Simulation summary

| Formula | Symmetry | Functional | Remark | Energy of mixing from YInSe3 and YInS3 in the P3m1 structure [meV/atom] |
|---|---|---|---|---|
| In2Y2SeS5 | Cm | optB88-vdW | doubtful: it includes the strain energy of another functional's geometry | 16.39 |